{"formula": "non-crystalline In–Ga–Zn oxide with [In]:[Ga]:[Zn] = 1:1:4", "case": "O atom (bonded to 1 In and 3 Zn; 2.67 Å from the defect) (the lower in coupling of 2 such) at an O vacancy holding one H (charge -1; as H on metal; the missing O was bonded to 4 Zn; nearest metals Zn at 1.5 Å, Zn at 1.7 Å, In at 2.1 Å, Zn at 2.7 Å and Zn at 3.3 Å)", "xc": "HSE06 on r2SCAN geometries", "remark": "such values missed their lab check; a learned potential made the glass; it may ionize in a larger cell; metals trap two of the electrons, and in HSE06 such forms are almost never as stable as charge +1", "C_Q(¹⁷O) [MHz]": 1.68}
{"formula": "non-crystalline In–Ga–Zn oxide with [In]:[Ga]:[Zn] = 2:1:1", "case": "O atom (bonded to 4 In; 2.51 Å from the defect) at interstitial H (charge +1; as a hydroxyl; nearest metals Zn at 2.3 Å, In at 2.6 Å, In at 2.7 Å, In at 2.9 Å and In at 2.9 Å)", "xc": "HSE06 on r2SCAN geometries", "remark": "such values missed their lab check; a learned potential made the glass", "C_Q(¹⁷O) [MHz]": -4.06}
{"formula": "amorphous Ga₂O₃ (a-Ga₂O₃)", "case": "O atom (bonded to 4 Ga; to 3 Ga without the defect; 3.70 Å from the defect) at an O vacancy holding two H (charge +2; as one H on metal and a hydroxyl; the missing O was bonded to 3 Ga; nearest metals Ga at 1.8 Å, Ga at 1.9 Å, Ga at 2.2 Å, Ga at 2.8 Å and Ga at 2.9 Å)", "xc": "r2SCAN meta-GGA", "remark": "such values missed their lab check; a learned potential made the glass", "C_Q(¹⁷O) [MHz]": -3.14, "asymmetry parameter of the nuclear quadrupole interaction": 0.49}
{"formula": "amorphous InGaZnO₄ generated with a cooling rate of 3 K/ps", "case": "O atom (bonded to 3 In; 2.83 Å from the defect) at an O vacancy (charge 0; the missing O was bonded to 2 In and 1 Ga; nearest metals Ga at 1.6 Å, In at 1.8 Å, In at 2.4 Å, Ga at 3.3 Å and Zn at 3.4 Å)", "xc": "r2SCAN meta-GGA", "remark": "such values missed their lab check; a learned potential made the glass", "C_Q(¹⁷O) [MHz]": 3.88, "asymmetry parameter of the nuclear quadrupole interaction": 0.48}